Computed values

| Crystal | System | Method | Remark | Log10 of the equilibrium fractional coverage by the intact molecule, ignoring reactions (250 °C) |
|---|---|---|---|---|
| amorphous Si₃N₄ film surface with NH₂ and NH site densities of 4.3 and 4.3 nm⁻², respectively | tricarbonyl(1,3-cyclohexadiene)ruthenium adsorbed on a full inhibitor layer of acetylacetone (enol) (bound by Hacac + NH2* → C5H7O2* + NH3; 3.4 per nm²), 1.16 nm² supercell, gas pressure 10 Pa | transition-state theory on rev-vdW-DF2//r2SCAN+rVV10 | not checked against measurements; one patch of a glass that a learned potential made; the slab has a lower form; with estimated vibrations | -9.7 |
| a-Al₂O₃ with an OH site density of 7.2 sites/nm² | bis(tert-butylimido)bis(dimethylamido)molybdenum adsorbed on a full inhibitor layer of bis(dimethylamino)dimethylsilane (bound by SiMe2(NMe2)2 + H* → SiC4H12N* + C2H7N; 1.8 per nm²), 1.11 nm² supercell, gas pressure 10 Pa | transition-state theory on HSE06-D3(BJ)//r2SCAN+rVV10 | not checked against measurements; crowded by its periodic images; one patch of a glass that a learned potential made; the slab has a lower form; with estimated vibrations | -9.4 |